DFT results

crystal, space group, system, theory, remark, result
Li4Ta3NbO12, R3, "W_Ta, on the 3a site, fractional coordinates 0, 0, 0.39", r²SCAN with HSE06 band edges, -, N_unpaired (q = +1) 0.00; N_unpaired (q = 0) 1; N_unpaired (q = -1) 2; N_unpaired (q = -2) 3
rock-salt CdO, -, "O_i, Δμ at the growth limit of lowest defect ΔH_f", r²SCAN with HSE06 band edges, further charges may be stable, energy of formation for net charge 0 with the electron chemical potential at the VBM 2.77 eV
ZnTa2O6, P4_2/mnm, "V_Zn, Δμ at the growth limit of lowest defect ΔH_f", r²SCAN with HSE06 band edges, -, energy of formation for net charge +2 with the electron chemical potential at the VBM 1.80 eV; energy of formation for net charge 0 with the electron chemical potential at the VBM 4.43 eV; energy of formation for net charge -2 with the electron chemical potential at the VBM 5.28 eV
PbFCl-type NdOCl, -, V_Nd, HSE, further charges may be stable; 4f levels left out, trap level E_t − E_v (3+/1+) 0.78 eV; trap depth E_c − E_t (3+/1+) 5.28 eV; trap level E_t − E_v (1+/1-) 1.57 eV; trap depth E_c − E_t (1+/1-) 4.49 eV; trap level E_t − E_v (1-/3-) 2.00 eV; trap depth E_c − E_t (1-/3-) 4.07 eV
LiTbSe2 (10-17) surface, R-3m, "terminated by a half-occupied layer of Li, with Se beneath", r²SCAN, -, surface energy per unit area 0.43 J/m2
NdSBr (10-1) surface, P2_1/c, "Br-terminated, with Nd beneath", r²SCAN+rVV10, -, Δz of surface Br (positive away from the slab center) -0.17 Å
BiRuO4, C2/c, "(301) surface, ending in BiRuO4 over BiRuO4", r²SCAN, -, offset of occupied surface levels above the VB edge 0.13 eV; azimuthally averaged tensile surface stress -0.9 N/m
Mg2(SeO3)F2, Pnma, "H_i, Δμ at the growth limit of lowest defect ΔH_f", r²SCAN with HSE06 band edges, -, formation energy ΔE_f with the Fermi level at the center of the bandgap 1.70 eV
Ag2MgSiS4, I-4, "Dy on Ag's site, site 2c at 0 0.5 0.25", r²SCAN with HSE06 band edges, further charges may be stable, zero-phonon transition energy for hole capture by the q = +1 defect 1.94 eV; structural relaxation energy after a defect of charge +1 captures a hole 0.20 eV; avg. phonon energy (h⁺ capture at q = +1) 38 meV; lower limit on the Huang–Rhys factor for hole capture by a center of charge +1 5.3; classical barrier for nonradiative hole capture in charge state +1 3.78 eV; peak photon energy emitted if hole capture by the +1 charge state is radiative 1.74 eV
kesterite Ag2ZnSnS4, -, N_S, r²SCAN with HSE06 band edges, -, trap level E_t − E_v (0/1-) 0.71 eV; trap depth E_c − E_t (0/1-) 0.92 eV
HgZn2S3, Fdd2, "V_S^×, S-rich growth, Wyckoff site 16b at x = 0.02, y = 0.42, z = 0.62", r²SCAN, -, ΔE_f without atomic relaxation 3.44 eV; total magnetic moment change ΔM 0.0 μ_B
sinoite (Si2N2O), -, (B_Si + C_N) complex, HSE, B_Si–C_N(+2) has rearranged away from the named sites; the host may rearrange around B_Si–C_N(+2); B_Si–C_N can rearrange into a lower defect; shallow levels aren't counted, maximum stable charge 2 e
Ba2MgSi2O7, C2/c, K on Ba's site, r²SCAN with HSE06 band edges, further charges may be stable, N_unpaired (q = 0) 1; N_unpaired (q = -1) 0.00
HfZrO4, Pc, "(Sr_Hf + Ti_Hf) complex, compositionally ordered alloy", HSE, shallow levels aren't counted, lowest stable charge state q_min -4 e
TbHo3S6, P2_1/m, "Cl_S, 2e site (0.81, 0.25, 0.25)", HSE, 4f levels left out, trap level E_t − E_v (1+/0) 1.86 eV; trap depth E_c − E_t (1+/0) 0.04 eV
zinc-blende ZnSe, F-43m, (H_i + H_i) complex, HSE, -, trap level E_t − E_v (2+/0) 0.17 eV; trap depth E_c − E_t (2+/0) 2.24 eV